Task: estimate the PET-OMat-S (machine-learned potential) result for CuGaGe (F-43m) (remark: without LO-TO splitting).
Answer: highest-frequency Γ mode without LO–TO splitting 176 cm^-1

Q: What does r²SCAN+SOC give for ordered In0.75Al0.25As (Pm) (on the lattice of In3AlSb4)?
A: The computed band gap Eg is 0.00 eV.

Q: What does r2SCAN meta-GGA give for HNaSe (Cc)?
A: The average high-frequency dielectric constant is 2.709 and the orientationally averaged refractive index in the long-wavelength limit is 1.646.

Task: estimate the r2SCAN meta-GGA result for OZn (-0.8% biaxial strain in the (10-10) plane).
Answer: energy relative to the unstrained structure 0.711 meV/atom and average of the two in-plane principal stresses (tension taken as positive) -1.482 GPa